compound & case & functional & remark & result \\
\hline
NH₂/H-terminated GaN(101̄0) (one NH₂ on each surface Ga, one H on each surface N) & band of the Ga-N stretch of NH2 bonded to Ga (mixed with the antisymmetric Ga-N stretch of NH bonded to three Ga; 6 modes per cell), 1.0 nm² cell & DFT-PBEsol & not checked against measurements; rough, from few k-points & infrared intensity (per cell, summed over both in-plane directions) 960 km/mol \\
α-cristobalite SiO₂(101) with a single-silanol density of 4.9 nm⁻² & band of the scissor of CH2 bonded to C and N (mixed with the antisymmetric deformation of CH3 bonded to C; 2 modes per cell) at the reacting site after the step O-H* + SiMe3(NEt2) → O-SiMe2(NEt2)* + CH4, 1.6 nm² cell & DFT-PBEsol & not checked against measurements; the product may have lower forms & infrared intensity (per cell, field normal to the surface) 1.5 km/mol \\
NH₂/H-terminated AlN(101̄0) (one NH₂ on each surface Al, one H on each surface N) & band of the antisymmetric Al-N stretch of NH bonded to three Al (one mode per cell) at the reacting site after the step N-H* + HfCl4 → N-HfCl3* + HCl, 0.9 nm² cell & DFT-PBEsol & not checked against measurements; the product may have lower forms; less sure, as it couples to atoms that were held & infrared intensity (per cell, field normal to the surface) 0.4 km/mol \\
Ge(100)-(2×1)-H phase with all dimers doubly occupied as H–Ge–Ge–H & band of the Hf-N stretch of N bonded to two C and Hf (mixed with the N-C stretch of CH2 bonded to C and N; the lower in wavenumber of 2 such; one mode per cell) at the reacting site after the step Ge-H* + Hf(NEtMe)4 → Ge-Hf(NEtMe)3* + HNEtMe, 1.3 nm² cell & rev-vdW-DF2 & not checked against measurements; the product may have lower forms & infrared intensity (per cell, field normal to the surface) 0.1 km/mol \\
β-Si₃N₄(0001) with surface densities of 6.0 nm⁻² for NH₂ and 6.0 nm⁻² for NH & band of the wag of NH2 bonded to Hf and Si (the 2nd highest in wavenumber of 3 such; one mode per cell) at the reacting site before the step N-HfCl3* + N2H4 → N-HfCl2(NHNH2)* + HCl (earlier: HfCl4 binds at N-H and loses Cl as HCl), 1.5 nm² cell & rev-vdW-DF2 & not checked against measurements & infrared intensity (per cell, field normal to the surface) 22 km/mol \\
Si(100)-(2×1)-H phase with all dimers doubly occupied as H–Si–Si–H & band of the symmetric B-Cl stretch of Cl bonded to B (mixed with the Si-B stretch of B bonded to two Cl and Si; the higher in wavenumber of 2 such; one mode per cell) at the reacting site after the step Si-H* + BCl3 → Si-BCl2* + HCl, 1.2 nm² cell & rev-vdW-DF2 & not checked against measurements; the product may have lower forms & infrared intensity (per cell, field normal to the surface) 42 km/mol \\
InGaZnO₄ (amorphous, surface OH: 6.9 nm⁻²) & band of the O-H stretch of OH bonded to two Zn (one mode per cell) at the reacting site before the step O-H* + Si(OEt)4 → O-Si(OEt)3* + EtOH, 1.2 nm² cell & DFT-PBEsol & not checked against measurements; one small patch, and a learned potential made the glass; rough, from few k-points & infrared intensity (per cell, summed over both in-plane directions) 2.1 km/mol \\
bare Ru(0001) surface & band of the C-H stretch of CH bonded to two C and Ru (the lower in wavenumber of 2 such; 4 modes per cell) at the reacting site after the step RuCp2 → Ru(C5H5)* + C5H5*, 1.0 nm² cell & rev-vdW-DF2 & not checked against measurements; the product may have lower forms & infrared intensity (per cell, field normal to the surface) 1.1 km/mol \\
clean Si₀.₅Ge₀.₅(001)-(2×1) surface & band of the wag of SiH2 bonded to two Si (mixed with the twist of SiH2 bonded to two Si; rock of SiH3 bonded to Si; one mode per cell) at the reacting site after the step Si2H6(g) → Si2H5* + H* (at the two atoms of one dimer (bare Si and bare Si)), 2.5 nm² cell & DFT-PBEsol & not checked against measurements; the product may have lower forms & infrared intensity (per cell, field normal to the surface) 2.0 km/mol \\
sphalerite-type ZnS(110) with a 2:1 mix of molecular and dissociated (SH + H) H₂S, totaling one molecule per surface Zn & band of the less bonded S-H stretch of hydrogen-bonded SH2 bonded to Zn (2 modes per cell) at the reacting site before the step S-H* + MoO2Cl2 → S-MoO2Cl* + HCl, 1.2 nm² cell & DFT-PBEsol & not checked against measurements; rough, from few k-points & infrared intensity (per cell, summed over both in-plane directions) 2500 km/mol \\
HfO₂(001) (monoclinic, hydroxylated, 7.6 bridging OH/nm²) & band of the O-H stretch of hydrogen-bonded OH bonded to two Hf (the higher in wavenumber of 2 such; one mode per cell) at the reacting site after the step O-H* + MoO2Cl2 → O-MoO2Cl* + HCl, 1.1 nm² cell & rev-vdW-DF2 & not checked against measurements; the product may have lower forms & infrared intensity (per cell, field normal to the surface) 1.8 km/mol \\
bare Mo(110) & band of the antisymmetric stretch of H bonded to Mo and Si (mixed with the symmetric stretch of H bonded to Mo and Si; the higher in wavenumber of 2 such; one mode per cell) at the reacting site before the step SiH2Cl* → SiH2* + Cl* (earlier: SiH2Cl2 dissociates at its bond to Cl), 1.1 nm² cell & rev-vdW-DF2 & not checked against measurements & infrared intensity (per cell, field normal to the surface) 4.0 km/mol \\